compound; space group; case; theory; remark; result
Pt(MeCp)Me3 adsorbed on hydroxylated bixbyite Y2O3(111), with 3.1 bridging OH per nm²; -; adsorbed without dissociation, 0.52/nm²; r²SCAN+rVV10; not checked against measurements; adsorption energy (negative if bound) -0.97 eV
HI surface species on a CoSi2(111) slab with silicon termination; -; -; rev-vdW-DF2; some starts fell apart, so it may be short-lived; I-H bond length within the adsorbate 1.65 Å
AlCl4* → AlCl3* + Cl* on Al/Co-terminated CoAl(110); -; -; harmonic transition-state theory on rev-vdW-DF2; "this method missed its lab check on barriers; the barrier may be too low, as DFT didn't follow the whole path"; log10 of the backward rate constant in s⁻¹ (300 °C, per site at unit coverages) 10.1
L10 PdCd; -; -; PBEsol + Boltzmann transport; the same calculation in r2SCAN missed its lab check; "phonon-limited resistivity at 673 K (along a) 9.59 μΩ cm; phonon-limited resistivity at 673 K (along c) 4.84 μΩ cm; phonon-limited resistivity at 673 K (averaged over directions) 7.23 μΩ cm"
Rh in place of one Ti atom 1.0 Å below the Si-terminated C54-TiSi2(111) surface; -; axes a < b < c; rev-vdW-DF2; "this method missed its lab check on pure metals; the clean surface is partly reconstructed"; "substitution energy (Rh taken from solid Rh, Ti returned to solid Ti) -0.17 eV; segregation energy (from the like site 4.7 Å deep, negative if this site is favored) -0.99 eV"
sapphire (Al2O3); -; F_O, F relaxed into a vacancy–F_i-like complex with q = -1, phonon–electron scattering omitted, directional avg.; HSE06 (partly with r²SCAN force constants) + T-matrix and Boltzmann transport; "the same calculation in r2SCAN missed its lab check on dopants that give free carriers; the defect's scattering is probably a little low"; "lattice thermal conductivity at 300 K (1e17 defects/cm³) 37.3 W/(m K); lattice thermal conductivity at 300 K (1e18 defects/cm³) 37.1 W/(m K); lattice thermal conductivity at 300 K (1e19 defects/cm³) 35.1 W/(m K); lattice thermal conductivity at 300 K (1e20 defects/cm³) 25.0 W/(m K); lattice thermal conductivity at 300 K (1e21 defects/cm³) 10.6 W/(m K)"
atomic F adsorbed on TiN(111), with a full layer of O in the places of the next N, and H on one O in three; -; surface coverage 1.08 /nm²; vdW-DF2; "not checked against measurements; an idealized termination; a bond of the surface opens"; "adsorption energy (negative if bound) -4.97 eV; adsorption energy (against half a free F2 molecule) -4.06 eV"
amorphous SiO2 with 4.1 OH per nm²; -; "reaction [CH3O3S]* + HfCp(NMe2)3 → NMe2* + [CH3O3S]Hf(C5H5)(NMe2)2 (HfCp(NMe2)3 = (cyclopentadienyl)tris(dimethylamido)hafnium) at a full inhibitor layer of methanesulfonic acid (bound by MeSO3H + OH* → CH3SO3* + H2O; 3.4 per nm²), 1.45 nm² cell, gas at 10 Pa"; transition-state theory on optB88-vdW//r²SCAN+rVV10; "not checked against measurements; an unconfirmed saddle; one patch of a glass that a learned potential made; the slab has a lower form; with estimated vibrations"; "Arrhenius activation energy of the reaction from the adsorbed state (250 °C) 1.41 eV; log10 of the rate constant of the reaction from the adsorbed state in s⁻¹ (250 °C) -3.3; log10 of the reverse rate constant in s⁻¹ (250 °C) -6.3; log10 of the reaction probability per collision (250 °C) -14.0"
gaseous Mg(NH2)(OtBu); -; name: amido(tert-butoxo)magnesium; PBE0-D3(BJ)//ωB97X-D3(BJ); not checked against measurements; "vertical ionization energy 8.35 eV; adiabatic ionization energy (the cation is rearranged) 8.36 eV; adiabatic electron affinity 0.42 eV; anion vertical detachment energy 1.18 eV"
H-covered Si(001)-2×1; -; "band of the Si-B stretch of BH2 bonded to two Si (mixed with the motion of the slab's own bonds; the lower in wavenumber of 2 such; one mode per cell) at the reacting site after the step BH3(g) + H* → BH2* + H2(g) (at a surface Si atom), 2.4 nm² cell"; rev-vdW-DF2; "not checked against measurements; the product may have lower forms"; infrared intensity (per cell, field normal to the surface) 0.7 km/mol
Al3Ni; #62; Al_Ni; RPBE + dilute-defect thermodynamics; not checked against measurements; "effective (Arrhenius) formation energy at 300 °C (stoichiometric crystal) 1.47 eV; effective (Arrhenius) formation energy at 300 °C (0.2 at.% excess Al) 0.17 eV; effective (Arrhenius) formation energy at 300 °C (0.2 at.% excess Ni) 2.44 eV"
amorphous gallium zinc oxide with an atomic Ga:Zn ratio of 2:1; -; "Ga atom (neighbours O at 1.85, 1.89, 1.92 and 2.24 Å; H at 1.65 Å; nearest metal Ga at 2.88 Å; 1.65 Å from the defect) at an O vacancy holding one H (charge 0; as H on metal; the missing O was bonded to 3 Ga; nearest metals Ga at 1.7 Å, Ga at 1.7 Å, Ga at 2.0 Å, Ga at 3.3 Å and Zn at 3.4 Å)"; HSE06 on r²SCAN geometries; "a learned potential made the glass; this form is never the stable one in HSE06"; "net s spin on the atom (in its PAW sphere) 0.022 electrons; net p spin on the atom (in its PAW sphere) 0.026 electrons; net d spin on the atom (in its PAW sphere) 0.007 electrons"